DFT (r2SCAN) gives an O atom (bonded to 2 In and 1 Ga; 3.75 Å from the defect) at interstitial H (charge -1; as H on metal; nearest metals Zn at 1.6 Å, Zn at 1.7 Å, Zn at 3.0 Å, Ga at 3.1 Å and Zn at 3.2 Å) in amorphous InGaZnO4 (remark: not checked against measurements; a learned potential made the glass; usually not the lowest form at this charge; without the cell's charged background, about 0.2 eV higher per unit of positive charge; with the core hole its sign may differ) a ΔE_B(O 1s, initial state) with respect to the pristine-film O average of -0.55 eV and a change in the atom's initial-state O 1s binding energy on introducing the defect of 0.03 eV.